Computed values

According to RPBE//r2SCAN+rVV10, the ligand transfer F* + AlCl(CH3)2 → Cl* + AlF(CH3)2, which hands Cl to a top In atom (originally bonded to 3 O and 3 F) on surface-fluorinated bixbyite In₂O₃(111) (F coverage: 3.4 atoms/nm²) (1.78 nm^2 surface supercell) (remark: r2SCAN+rVV10 missed its lab check on barriers; a higher saddle may lie on the way; a lower path may exist; a more strongly bound state lies off this path; the reagent may bind far more strongly at the surface's O; the saddle may be that of another motion) has a highest overall barrier between any state and a later state, with the desorption step counted of 1.29 eV.

According to ωB97X-D3(BJ), the protonolysis reaction Zr(CH₃O)₂Cl₂(g) + CH₃OH(g) → Zr(CH₃O)₃Cl(g) + HCl(g) has a ΔS‡ (298 K, 1 bar, singlet path, vs. separated reactants) of -164.2 J/(mol K) and a ZPE contribution to ΔH‡ relative to the separated reactants on the singlet surface of -7.4 kJ/mol.

According to r²SCAN, Fe at an interstitial site (Feᵢ) in α-aluminum oxide (net spin moment: 2 μB for charge +2, 3 μB for charge +1, metastable defect configuration for charge +2) (remark: a lower electronic state was found) has a ΔQ (+2/+1) of 1.27 amu^½ Å and a largest shift in atomic position between the relaxed +2 and +1 charge states of 0.14 Å.

At the r2SCAN+rVV10 level, the band of the symmetric Rh-N stretch of N bonded to two C and two Rh (mixed with the motion of the slab's own bonds; one mode per cell) at the reacting site before the step NMe2* + H* → HNMe2 (earlier: HNMe2 dissociates at a bond to H) on bare rhodium (111) substrate (supercell cross-section 1.0 nm²) (remark: not checked against measurements) shows an absolute IR intensity A per cell (E-field perpendicular to the surface) of 1.3 km/mol.

At the rev-vdW-DF2 level, the band of the bend of CH bonded to two C and two Ta (mixed with the skeletal bend at CH bonded to two C and two Ta; the 8th highest in wavenumber of 9 such; one mode per cell) at the reacting site after the step RuCp2 → Ru(C5H5)* + C5H5* on bare tantalum (110) substrate (supercell cross-section 1.2 nm²) (remark: not checked against measurements; the product may have lower forms) shows an absolute IR intensity A per cell (E-field perpendicular to the surface) of 1.8 km/mol.

According to HSE06 ΔSCF on r2SCAN+rVV10 geometries, a Ti atom (in Cl3Ti; bonded to 3 Cl, and to 2 O of the surface) of the adsorbed product of the step TiCl4 → TiCl3* + Cl* on bare MgO(100) (coverage 0.71 per nm²) (remark: not checked against measurements; the product may have lower forms; less sure, as electrons probably drifted into a level that the hole pulls down; less sure for a transition metal in a compound) has a Ti 2p3/2 binding energy shift relative to Ti bonded to 4 Cl in gas-phase TiCl₄ of -3.09 eV.

According to harmonic transition-state theory on rev-vdW-DF2, HN(CH₃)₂* → N(CH₃)₂* + H* on Al/Cu-terminated η2-CuAl(001) (axes b < c < a) (remark: this method missed its lab check on barriers) has a log₁₀ of the forward rate constant kf (s⁻¹) at 200 °C of 5.0, a log₁₀ of the forward rate constant kf (s⁻¹) at 300 °C of 6.5, a log₁₀ of the forward rate constant kf (s⁻¹) at 400 °C of 7.5, a lg(k_rev/s⁻¹) at 300 °C, site-normalised, unit coverages of 5.5 and a reactive sticking coefficient at 300 °C (log10) of 0.0.

At the HSE06 on r2SCAN geometries level, a Ga atom (bonded to 4 O; 3.50 Å from the defect) at an O vacancy (charge +2; the missing O was bonded to 1 Ga and 2 Zn; nearest metals Ga at 2.2 Å, Zn at 2.4 Å, Zn at 2.6 Å, Ga at 3.2 Å and Ga at 3.5 Å) in non-crystalline In–Ga–Zn oxide with [In]:[Ga]:[Zn] = 1:4:1 (remark: such values missed their lab check; a learned potential made the glass; includes a lasting rearrangement of the glass) shows a ⁷¹Ga NMR quadrupolar coupling parameter C_Q of 11.0 MHz.

According to r²SCAN, Mg diffusion via vacancies in osmium (Os) (P6₃/mmc, #194) (on the Os sublattice, in a pair with one Os vacancy) (remark: not checked against measurements) has a migration barrier within the (001) plane of 3.21 eV, an upper bound on the barrier to 3D long-range migration, Em of 3.31 eV, a maximum saddle-point energy of the dopant-moving jumps, with the lowest dopant–vacancy pair as zero of 1.03 eV and a solute–vacancy binding energy (positive = attractive) of 0.39 eV.

According to LC-ωPBE-D3(BJ)/SMD//B3LYP-D4, H₃PO₄-mediated Si–N bond cleavage in the SiF₃-NHSiH₃ cluster model of SiN_x in water (with 4 extra explicit water molecules and 1 M etchant, via an associative route other than the lowest route identified) (remark: this method missed its lab check; rough, as a constrained structure stands in for a saddle; ωB97M-V's Si-N barriers are far below those from measured etch rates) has a free energy of activation ΔG_act (25 °C, max. rise from reactants or any prior minimum) of 65.6 kJ/mol.

According to r²SCAN, an O atom (bonded to 4 Zn; 3.42 Å from the defect) at an O vacancy holding two H (charge 0; as two H on metals; the missing O was bonded to 1 Ga and 3 Zn; nearest metals Ga at 1.8 Å, Zn at 2.0 Å, Zn at 2.7 Å, Zn at 2.8 Å and Zn at 3.1 Å) in amorphous Ga-Zn-O with Ga:Zn = 1:5 (remark: such values missed their lab check; a learned potential made the glass) has a C_Q (e²qQ/h) of ¹⁷O of -1.43 MHz and a η (EFG) of 0.87.

According to optB88-vdW on rev-vdW-DF2 geometries, an ordered monolayer of the phosphonic acid C6H2F5O3P (R-PO(OH)2 → RPO3H* + H*, R = pentafluorophenyl, H* on a surface anion) on bare monoclinic HfO2(001) (3.79 molecules per nm², 2 per cell) (remark: this kind of calculation missed its lab check; such changes were mostly too negative; the surface may rebuild to a lower form; protons moved, so the layer isn't quite the equation's product; includes a rearrangement of the surface) has a WF shift vs. uncoated substrate (flat-band vacuum-level step) of -0.52 eV.

According to HISS, a vacancy of O in ZrSiO4 (I41/amd) (net spin 0 μB at charge +2 and 1 μB at charge +1) (remark: one charge is never the lowest (negative U); one vibration describes it poorly; such values missed their lab check) has a Huang–Rhys S of the final charge state +2 after a vertical transition at the geometry of charge state +1 of 37, a ħω_eff, charge state q = +2, along the +2/+1 configuration coordinate of 76 meV, a Huang–Rhys S of the final charge state +1 after a vertical transition at the geometry of charge state +2 of 35, a ħω_eff, charge state q = +1, along the +2/+1 configuration coordinate of 46 meV and a spectral width of the emission at T = 0 K (h⁺ capture, initial q = +1) of 0.60 eV.

According to r2SCAN with semicore states, an O atom (bonded to 2 Ga and 1 Zn at 1.81 to 1.95 Å) (the higher in coupling of 2 such) in amorphous Ga-Zn-O with Ga:Zn = 2:1 (undefected host, quenched structure no. 7) (remark: such values missed their lab check; a learned potential made the glass) has a C_Q (e²qQ/h) of ¹⁷O of 5.53 MHz.

At the HISS level, a Si vacancy near the SiO₂ interface on both polar faces of 4H-SiC (model 4) (6.4 Å into the 4H-SiC from interface 2, the C face, (000-1), of 4H-SiC against SiO2, at a site bonded to 4 C, Fermi level at the VBM of 4H-SiC, against Si) (remark: one site in one model; the defect moves or rebonds away from this site; a broken-symmetry spin state; not checked against measurements) shows a formation energy of the defect with charge q = 0 of 7.88 eV.

At the r²SCAN level, the (101̄1) surface of LN (LiNbO₃) (R3c, #161) (LiNbO₃-type structure, 16.9 Å slab relaxed in a 1×1 surface cell, corrugated cut interlocking by 0.60 Å, O-terminated on both faces, on one face, Nb atom 1.31 Å below the outermost atom) (remark: may depend on the slab's thickness; the slab may have begun to change phase, so it may depend on the thickness) shows an outward relaxation relative to the bulk-terminated position of -0.27 Å, an in-plane displacement from the bulk position of 1.35 Å, a Bader charge of 2.74 e and a minimum Nb-O distance of 1.788 Å.

At the HSE06 level, N on O's site next to Sr on Hf's site in HfZrO4 (Pc) (an ordered alloy, in its lowest form at each charge) (remark: the supercell may bias an open shell's anisotropy; not checked against measurements) shows a hydrostatic strain-induced shift in formation energy for charge state q = +2 at ΔV/V = -1.5%, with EF at the valence band maximum of 359 meV, a hydrostatic strain-induced shift in formation energy for charge state q = +2 at ΔV/V = +1.5%, with EF at the valence band maximum of -378 meV, a formation energy at -2% (001) biaxial strain relative to the unstrained crystal, charge state +2, Fermi level at the valence band maximum of 514 meV, a formation energy at +2% (001) biaxial strain relative to the unstrained crystal, charge state +2, Fermi level at the valence band maximum of -585 meV, a formation energy relative to the unstrained crystal at -1% strain under [100] uniaxial stress, charge +2, Fermi energy at the valence band edge of 176 meV and a formation energy relative to the unstrained crystal at +1% strain under [100] uniaxial stress, charge +2, Fermi energy at the valence band edge of -177 meV.

According to r2SCAN ΔSCF on HSE06 geometries, an Al atom (bonded to 3 O at 1.72 to 1.80 Å and 1 Al at 2.75 Å; 1.6 Å from the defect's centre; 0.4 Å into the amorphous Al2O3 from the interface) at an O vacancy (charge 0; 1.2 Å into the amorphous Al2O3 from the interface) in a stack of amorphous Al₂O₃ on an amorphous In₃GaZn₂O₈ substrate (remark: atoms' shifts narrowly missed their lab check; one small model of the interface; the frozen core made Al's shifts 12% off in test molecules) has an Al 2p binding energy shift with respect to the same atom without the defect of -0.56 eV.

According to HISS, Cl at a substitutional site (Cl(C)) in carbon (C) (Fd3̄m, #227) (spin-polarized, total moment 1 μB at charge state +2 and 2 μB at charge state +1) (remark: the spin is unsure; this method missed its lab check) has an E(+1/+2) - E_VBM of 1.48 eV and an E_CBM - E(+1/+2) of 4.54 eV.

According to HSE06-D3(BJ)//r2SCAN+rVV10, the reaction O-AlMeCl* + NH3 → O-AlMe(NH2)* + HCl (co-reactant's ligand exchange; following O-H* + AlMe2Cl → O-AlMeCl* + CH4; the grafted Al is bonded to one O and one OH of the surface) on α-cristobalite SiO₂(101) with a single-silanol density of 4.9 nm⁻² (slab area 1.63 nm² per cell) (remark: not checked against measurements) has a ΔE_rxn (separated reactants → separated products, best site found) of 0.83 eV.

According to RPBE//rev-vdW-DF2, SiH₃Cl adsorbed on Si-terminated tetragonal MoSi₂(112) precovered with 2.4 (CH₃)₃CN per nm² (cell cross-section 1.65 nm^2) (remark: the same calculation in rev-vdW-DF2 missed its lab check on clean surfaces; the clean surface's cell may differ in width) has a shift in adsorption energy vs. the clean surface (positive if weaker) of 0.05 eV.

At the harmonic transition-state theory on r2SCAN+rVV10//rev-vdW-DF2 level, the reaction Ni(CH2CHCH2)* + H* → Ni* + CH3CHCH2* on Ni/Si-terminated NiSi(010) (axes b < a < c) (remark: the same calculation in rev-vdW-DF2 missed its lab check on barriers) shows a log10 of the forward reaction rate per site in s⁻¹ at unit coverages and 200 °C of 1.6, a log10 of the forward reaction rate per site in s⁻¹ at unit coverages and 300 °C of 3.6, a log10 of the forward reaction rate per site in s⁻¹ at unit coverages and 400 °C of 5.0 and a lg(k_rev/s⁻¹) at 300 °C, site-normalised, unit coverages of 3.0.

According to PBEsol, Fe/Ir(100) (single adatom) (remark: the same calculation in r2SCAN+rVV10 missed its lab check on barriers) has an Ea for hopping along the fast-diffusion direction of 1.045 eV and an Ea (exchange mechanism, adatom with surface atom) of 1.500 eV.

At the r²SCAN level, a Zn atom (bonded to 5 O; to 4 O without the defect; 2.31 Å from the defect) at an O vacancy (charge +2; the missing O was bonded to 1 In and 3 Zn; nearest metals Zn at 1.9 Å, Zn at 2.3 Å, In at 2.3 Å, Zn at 2.6 Å and Zn at 2.9 Å) in amorphous In-Zn oxide (In:Zn = 1:2) (remark: not checked against measurements; a learned potential made the glass; without the cell's charged background, about 0.2 eV higher per unit of positive charge; with the core hole its sign may differ) shows an initial-state Zn 1s core-level shift (CLS) from the mean Zn binding energy in the defect-free film of 0.24 eV and an initial-state chemical shift of the Zn 1s XPS binding energy from the same atom's defect-free value of -0.09 eV.

At the HSE06 at r2SCAN's lattice level, the P-N pair (P(Si)–N(C)) in 4H-silicon carbide (P6₃mc, #186) (4H polytype, charge 0, Cs symmetry, local vibrational mode: the highest of 3, mostly of atoms other than the defect's P and N, in a phonon gap) (remark: its lab check passed, but had no case like this) shows a ν_harm of 705 cm-1.

According to optB88-vdW//rev-vdW-DF2, N(CH₃)₂(a) → CH₃NCH₂(a) + H(a) on Ti₅Si₃(0001)-Si/Ti (remark: the same calculation in rev-vdW-DF2 missed its lab check; the program warned about an electronic state; the saddle has no imaginary mode on a rigid slab; the saddle is mainly another motion than the bond's breaking) has an activation barrier relative to the adsorbed reactant of 0.80 eV.

At the BEEF-vdW on rev-vdW-DF2 geometries level, an ordered monolayer of the thiol C7H8S (R-SH → RS* + H*, R = benzyl, H* on a surface anion) on uncoated GaN(101̄0) substrate (2.43 molecules/nm², 2 per cell) (remark: this kind of calculation missed its lab check; such changes were mostly too negative) shows a WF shift vs. uncoated substrate (flat-band vacuum-level step) of -0.26 eV.

At the HSE06 level, a Si atom (bonded to 1 B at 2.07 Å, 2 Si at 2.35 to 2.36 Å and 1 Ge at 2.45 Å; bonded to the added B; 0.8 Å into the Si0.75Ge0.25 from the interface) at a Si dangling bond (backed by two O and one Si) with B in place of the Si (charge 0; 1.1 Å into the amorphous SiO2 from the interface) in a stack of film of SiO₂ on (110) Si₀.₇₅Ge₀.₂₅ fully strained to Si (remark: one small model of the interface) shows a ground-state intrinsic atomic orbital (IAO) charge on the silicon atom of -0.03 e.

According to HISS, an O vacancy with added Cl near the Al₂O₃/As-terminated In₀.₅Ga₀.₅As(001) interface (1.0 Å deep in a-Al₂O₃ from interface 1 (top As-terminated (001) surface of In₀.₅Ga₀.₅As)) (remark: one site in one model; one charge is only metastable; the glass itself may hold the carrier; the same calculation in HSE06 missed its lab check) has an E(+1/0) − EV, with EV of In₀.₅Ga₀.₅As of 1.07 eV.

According to r2SCAN-D4/SMD//B3LYP-D4 with 12 explicit outer waters, the aqueous equilibrium [Ce(H2O)8]³⁺ + C2O4²⁻ ⇌ [Ce(C2O4)(H2O)7]⁺ + H2O (ligand, in any protonation state: oxalate) (remark: the same calculation in ωB97M-V/SMD missed its lab check; the method's mean absolute error on like measurements is 2.9 log units; Ce's f orbital was held fixed, which can move it by several kJ/mol) has a lg K for complex formation at 25 °C of 8.3.

At the r2SCAN molecular dynamics level, a recoiling As atom in AlAs (F-43m) (bonded to 4 Al, 144-atom cell at 0 K, kicked along [0.17 -1 0.01], 48° from pointing at a bonded neighbour, on a line that passes 1.6 Å from the Al atom 4.4 Å ahead, one trajectory after a recoil of 17.2 eV) shows a time of maximum E_pot of 161.6 fs, a PKA displacement at the potential energy maximum of 4.62 Å, a closest approach between any two aluminum atoms in the cell of 2.69 Å, a shortest Al-As interatomic distance in the supercell during the trajectory of 2.02 Å and a closest approach between any two arsenic atoms in the cell of 2.17 Å.

According to optB86b-vdW on r2SCAN geometries, Rh diffusion via vacancies in niobium diboride (NbB₂) (P6/mmm, #191) (on the Nb sublattice, in a pair with one Nb vacancy) (remark: the same calculation in r2SCAN missed its lab check) has an activation energy of diffusion at a fixed vacancy concentration of 4.58 eV.